Compound	System	Method	Remark	Dipole moment change per cell upon adsorption (positive end outward = positive) [e Å]	Adsorption-energy ZPE correction [eV]	ΔS_ads^harm at 250 °C, 1 bar [J/(mol K)]
amorphous HfO2 bearing 6.7 fluorine atoms per square nanometer	bis(cyclopentadienyl)ruthenium adsorbed, slab cell with a surface area of 1.19 nm²	r2SCAN+rVV10	one patch of a glass that a learned potential made; the slab has a lower form	0.62	0.04	-168
amorphous Si2N2O (1.7 NH2/nm², 3.4 OH/nm², 3.4 NH/nm²)	tricarbonyl(2,3-dimethylbutadiene)ruthenium adsorbed, slab cell with a surface area of 1.18 nm²	r2SCAN+rVV10	one patch of a glass that a learned potential made; the slab has a lower form	0.15	0.03	-206